First-principles data

With PBE, we obtain for the neutral W<sub>S</sub> defect in a sheet of tungsten disulfide (36-site supercell) (remark: doubtful) an ionization energy of 4.70 eV.

In experiments on SiO2 (amorphous), the mean surface energy is 0.26 J/m² (296 K, total surface energy, anhydrous, heat of solution). With PET-OMat-S (machine-learned potential), we obtain for silica(1 0 0) (#141) (5.3 Å thick layer) a surface energy of 1.15 J/m².

Calculations on tetrapalladium sulfide(1 0 0) (#114) (10.1 Å thick layer) with LDA yield a work function of 5.18 eV.

With PBE, we obtain for Au3Zn (P-6m2) a lattice constant a of 2.955 Å, a lattice constant c of 9.086 Å, a density of 15.86 g/cm³, a mean distance to the nearest neighbour of 2.771 Å and a mean distance from Au to its 12 nearest neighbours of 2.921 Å.